r2SCAN+rVV10 run on α-cristobalite SiO2(101) with 4.9 single silanols per nm², reaction O-W(NtBu)2(NMe2)* + H → O-W(NtBu)2* + HNMe2 (ligand's removal by a hydrogen atom; following O-H* + W(NtBu)2(NMe2)2 → O-W(NtBu)2(NMe2)* + HNMe2; the grafted W is bonded to one O of the surface), 1.63 nm² cell (remark: not checked against measurements) finished: transition-state energy (relative to the separated reactants) = -0.47 eV, reverse barrier (from the adsorbed products) = 1.27 eV, overall barrier (largest rise from any state to a later one, desorption included) = 1.49 eV